DFT results

DFT-PBEsol run on monoclinic Al3Hg3Sb3SO2 (Cm) finished: electron effective mass m* = 0.21 m0
DFT (LDA) run on hexagonal BaAs (P-6m2) finished: bulk modulus B = 39 GPa
DFT-r2SCAN run on monoclinic Li4RbCsI6 (C2/m) (remark: without LO-TO splitting) finished: highest-frequency Γ mode without LO–TO splitting = 297 cm⁻¹
DFT-r2SCAN run on trigonal SnSi6C (P3m1) (remark: without LO-TO splitting) finished: highest-frequency Γ mode without LO–TO splitting = 599 cm⁻¹